[TASK] H_i in the interfacial region of Al₂O₃ on Ge(001), 0.9 Å into the amorphous Al2O3 from interface 1, the upper (001) face of Ge against Al2O3, bonded to 1 O at charge +1, bonded to 1 O at charge -1 (remark: one site in one model; includes a wider rearrangement of the stack; the H stays a proton, with its electrons on the stack's own atoms; the same calculation in HSE06 missed its lab check): transition level above valence band of Ge (+1/-1) = 0.24 eV
[r2SCAN meta-GGA] amorphous HfO₂ with 2 F substituted for each O at 0.8 per nm², from the bare surface, recoil ejection of F from the surface, fluorine at a depth of 0.57 Å from the slab's highest atom, attached through 2 F–Hf bonds, recoiling perpendicularly outward, 0 K, 1.19 nm² cell (remark: a learned potential made the glass): mean length of its F-Hf bonds to the surface (before the kick) = 2.16 Å, Bader charge of the kicked F (before the kick) = -0.76 e, mean Bader charge of the Hf bonded to it (before the kick) = 2.64 e
[HSE06 hybrid DFT] MgO (magnesium oxide), Na-Na pair (Na(Mg)–Na(Mg)), charge 0, spin 1, about D2h symmetry, nucleus: Mg with 6 O at 2.07 to 2.20 Å, 4.5 Å from the atom with the most spin, mean of 4 alike (remark: HSE06, which gave the structure, may spread the hole too far): quadrupole coupling eQVzz/h of ²⁵Mg = 3.56 MHz, field-gradient asymmetry η = 0.21, net spin on the atom (in its Voronoi cell) = 0.001 electrons
[r2SCAN meta-GGA] HfZrO₄ (HZO) (space group Pc), C-Y pair (C(O)–Y(Hf)), -1 charge state, polar o-phase, Hf and Zr ordered on alternate (001) planes, O site with O–Hf = 2.12–2.24 Å (×2) and O–Zr = 2.15–2.26 Å (×2) (remark: such values missed their lab check): initial-state O 1s binding-energy shift from the perfect crystal (one atom 3.0 Å from the defect's centre) = -0.46 eV, initial-state O 1s binding-energy shift from the perfect crystal (one atom 3.1 Å from the defect's centre) = -0.21 eV, initial-state O 1s binding-energy shift from the perfect crystal (one atom 3.2 Å from the defect's centre) = -0.40 eV, initial-state O 1s binding-energy shift from the perfect crystal (one atom 3.4 Å from the defect's centre) = -0.23 eV, initial-state O 1s binding-energy shift from the perfect crystal (one atom 3.6 Å from the defect's centre) = -0.31 eV
[r2SCAN+rVV10] α-cristobalite SiO2(101) with 4.9 single silanols per nm², O atom (bonded to C and Al) of intact adsorbed Al(OEt)3, coverage 0.61 per nm²: bond length O-C = 1.40 Å, bond length O-Al = 1.69 Å, height above the adsorbate-free surface's top heavy atom = 2.9 Å
[HISS] V_O defect in the interface region of a-ZrO₂ on a-Al₂O₃, 0.6 Å from interface 1 on the amorphous ZrO₂ side, bonded to 3 Zr atoms, EF at the valence-band top of amorphous ZrO₂, relative to molecular O₂ (remark: one site in one model; not converged with the cell's size; a lower structure may be missing; not checked against measurements): formation energy (charge +2) = -3.14 eV
[HSE06-D3(BJ)//r2SCAN+rVV10 with a ωB97M-V cluster correction] Si(001)-(2×1):H surface with SB steps of the rebonded type, bare only at the reaction site, reaction SiH2CH3* + H* → SiH2* + CH4(g) (elimination from an adsorbed fragment; the group's CH3 leaves with the other site's H) at two neighbouring rebonded atoms at a step's foot (Si-SiH2CH3 and Si-H), lateral cell area of 4.73 nm² (remark: not checked against measurements): activation barrier (from the start of the path) = 3.12 eV
[r2SCAN+rVV10] one Se atom on free-standing monolayer 1H-WSe2 with two Se vacancies, one in each face and as close as they can be, at the penetration transition state (remark: bonds of the sheet break open; changing places with one of the sheet's atoms may be far easier): theoretical gap between the filled and empty levels at Γ (in a periodic sheet of 79 atoms) = 1.05 eV
[r2SCAN meta-GGA] heavily doped BAs (F-43m) with 1.56% substitution of As by Te ([Te] = 5.7×10²⁰ cm⁻³), periodic dopants in charge state q = 0, undoped lattice parameters from r2SCAN, w/o SOC (remark: not checked against measurements): dopant scattering potential for electrons (rms matrix element times cell volume, between states 0.66 Å⁻¹ apart and 0.01 eV from the band edge) = 35 eV Å³
[r2SCAN+rVV10 on r2SCAN geometries] Si₀.₅Ge₀.₅(100)-(2×1) with one H per dimer atom and 1.6 Cl per nm² substituted for H, recoil ejection of Cl from the surface, topmost Cl, bonded to 1 surface Si atom, initial velocity along the outward normal, 1.22 nm² supercell, T = 0 K (remark: not checked against measurements): frozen-atom removal energy (to take neutral Cl far away with every atom frozen) = 4.25 eV
[PW6B95-D3(BJ)//ωB97X-D3(BJ)] gas-phase ligand exchange via proton transfer YCl₃ + HN(CH₃)₂ → Y(N(CH₃)₂)Cl₂ + HCl (remark: the same calculation in ωB97M-V missed its lab check on transition metals' reaction enthalpies): reaction enthalpy at 298 K = 106.3 kJ/mol
[PBEsol ΔSCF on r2SCAN geometries] h-boron nitride (space group P6₃/mmc), Be-vacancy pair (Be(B)–V(N)), at the measured lattice, charge 0, atom: Be with 2 N at 1.56 Å, part of the defect (remark: such values missed their lab check, which had only other elements): core-level Be 1s binding-energy shift (relative to Be on B's site at charge -1) = 2.74 eV